Task: estimate the DFT-HSE06 result for ordered CsNaMg0.5Zn0.5O2 [C2, No. 5] (remark: doubtful: it includes the strain energy of another functional's geometry).
Answer: energy relative to the composition-weighted average of CsNaZnO2 and CsNaMgO2 in their C2/c forms -2.739 meV per atom